Calculated properties

isolated Bi adatom at the A-type step (square microfacet) of Hf(0001) | RPBE (remark: the same calculation in r2SCAN+rVV10 missed its lab check on barriers; the slab's magnetism may be an artefact) | activation energy for adatom hopping on the upper terrace: 0.106 eV | E_d for hopping along the lower side of the step edge: 0.246 eV | step-edge crossing barrier for a downward hop, referenced to the adatom at the upper edge: 0.672 eV | Ehrlich–Schwoebel barrier for hopping (step-descent saddle energy minus terrace saddle energy): 0.655 eV | downhill exchange barrier at the step, from the upper edge: 0.566 eV | Ehrlich–Schwöbel barrier via atomic exchange (saddle-point energy at the step minus that on the terrace): 0.550 eV
adsorbed Mg monomer at a type-B step (triangular microfacet) on Ag(111) | r2SCAN+rVV10 (remark: this method missed its lab check on barriers) | activation energy for adatom hopping on the upper terrace: 0.039 eV | E_d for hopping along the lower side of the step edge: 0.198 eV | step-edge crossing barrier for a downward hop, referenced to the adatom at the upper edge: 0.328 eV | Ehrlich–Schwoebel barrier for hopping (step-descent saddle energy minus terrace saddle energy): 0.312 eV | downhill exchange barrier at the step, from the upper edge: 0.120 eV | Ehrlich–Schwöbel barrier via atomic exchange (saddle-point energy at the step minus that on the terrace): 0.104 eV
isolated Sb adatom at the A-type step (square microfacet) of Pt(111) | RPBE (remark: the same calculation in r2SCAN+rVV10 missed its lab check on barriers) | activation energy for adatom hopping on the upper terrace: 0.260 eV | E_d for hopping along the lower side of the step edge: 0.614 eV | step-edge crossing barrier for a downward hop, referenced to the adatom at the upper edge: 0.556 eV | Ehrlich–Schwoebel barrier for hopping (step-descent saddle energy minus terrace saddle energy): 0.157 eV | downhill exchange barrier at the step, from the upper edge: 0.478 eV | Ehrlich–Schwöbel barrier via atomic exchange (saddle-point energy at the step minus that on the terrace): 0.079 eV
Sn monomer at a close-packed step on Rh(100) | r2SCAN+rVV10 (remark: this method missed its lab check on barriers; the program warned about an electronic state; the slab's magnetism may be an artefact) | activation energy for adatom hopping on the upper terrace: 0.757 eV | E_d for hopping along the lower side of the step edge: 0.536 eV | step-edge crossing barrier for a downward hop, referenced to the adatom at the upper edge: 1.129 eV | Ehrlich–Schwoebel barrier for hopping (step-descent saddle energy minus terrace saddle energy): 0.469 eV | downhill exchange barrier at the step, from the upper edge: 1.310 eV | Ehrlich–Schwöbel barrier via atomic exchange (saddle-point energy at the step minus that on the terrace): 0.649 eV
single Al adatom at an A-type step on Al(111) with Mg in every other edge site | DFT (PBEsol) (remark: the same calculation in r2SCAN+rVV10 missed its lab check on barriers; the adatom is metastable, as it's lower once it enters or rearranges the surface; the added element's arrangement is assumed) | activation energy for adatom hopping on the upper terrace: 0.080 eV | E_d for hopping along the lower side of the step edge: 0.305 eV | step-edge crossing barrier for a downward hop, referenced to the adatom at the upper edge: 0.779 eV | Ehrlich–Schwoebel barrier for hopping (step-descent saddle energy minus terrace saddle energy): 0.654 eV | downhill exchange barrier at the step, from the upper edge: 0.088 eV | Ehrlich–Schwöbel barrier via atomic exchange (saddle-point energy at the step minus that on the terrace): -0.038 eV
a single Cr adatom at a B step (with a triangular microfacet) of Pd(111) | DFT (PBEsol) (remark: the same calculation in r2SCAN+rVV10 missed its lab check on barriers; the adatom is metastable, as it's lower once it enters or rearranges the surface) | activation energy for adatom hopping on the upper terrace: 0.080 eV | E_d for hopping along the lower side of the step edge: 0.359 eV | step-edge crossing barrier for a downward hop, referenced to the adatom at the upper edge: 0.705 eV | Ehrlich–Schwoebel barrier for hopping (step-descent saddle energy minus terrace saddle energy): 0.657 eV | downhill exchange barrier at the step, from the upper edge: 0.136 eV | Ehrlich–Schwöbel barrier via atomic exchange (saddle-point energy at the step minus that on the terrace): 0.088 eV
In monomer at a close-packed step on Cu(100) | r2SCAN+rVV10 (remark: this method missed its lab check on barriers) | activation energy for adatom hopping on the upper terrace: 0.268 eV | E_d for hopping along the lower side of the step edge: 0.179 eV | step-edge crossing barrier for a downward hop, referenced to the adatom at the upper edge: 0.434 eV | Ehrlich–Schwoebel barrier for hopping (step-descent saddle energy minus terrace saddle energy): 0.231 eV | downhill exchange barrier at the step, from the upper edge: 0.555 eV | Ehrlich–Schwöbel barrier via atomic exchange (saddle-point energy at the step minus that on the terrace): 0.352 eV
adsorbed Bi monomer at a type-B step (triangular microfacet) on Ti(0001) | RPBE (remark: the same calculation in r2SCAN+rVV10 missed its lab check on barriers) | activation energy for adatom hopping on the upper terrace: 0.022 eV | E_d for hopping along the lower side of the step edge: 0.144 eV | step-edge crossing barrier for a downward hop, referenced to the adatom at the upper edge: 0.761 eV | Ehrlich–Schwoebel barrier for hopping (step-descent saddle energy minus terrace saddle energy): 0.707 eV | downhill exchange barrier at the step, from the upper edge: 0.092 eV | Ehrlich–Schwöbel barrier via atomic exchange (saddle-point energy at the step minus that on the terrace): 0.039 eV